We ran DFT (r2SCAN) on SrRh12B6 [R-3m] and found that its mean Bader charge on strontium atoms is 1.46 e, its mean Bader charge on rhodium atoms is -0.14 e and its mean Bader charge on boron atoms is 0.03 e.